DFT results

Calculations on the band of the Ge-H stretch of GeH bonded to Ge and two Si (one mode per cell) at the reacting site after the step SiH4(g) → SiH3* + H* (at the two atoms of one dimer (bare Ge and bare Ge)) on otherwise H-covered Si(001)-2×1 (2.4 nm² cell) with r2SCAN+rVV10 (remark: the product may have lower forms) yield a harmonic frequency ω of 2059 cm⁻¹, an anharmonic wavenumber ν̃_anh (Morse approximation) of 1979 cm⁻¹ and a harmonic band position after H → D exchange of 1466 cm⁻¹.
With DFT-PBEsol, we obtain for the band of the O-H stretch of hydrogen-bonded OH bonded to Si (the highest in wavenumber of 3 such; one mode per cell) at the reacting site before the step O-H* + O-Hf(C5H5)(NMe2)2* → (O)2Hf(C5H5)(NMe2)* + HNMe2 (earlier: HfCp(NMe2)3 binds at O-H and loses NMe2 as HNMe2) on amorphous SiO2 with 4.1 OH per nm² (1.5 nm² cell) (remark: such values missed their lab check in r2SCAN+rVV10; one small patch, and a learned potential made the glass) a harmonic frequency ω of 3292 cm⁻¹.